Simulation summary

| formula | space group | functional | bulk modulus [GPa] |
|---|---|---|---|
| GeSeS | P21/c | r2SCAN meta-GGA | 12 |
| Cr4Al | I4/m | r2SCAN meta-GGA | 114 |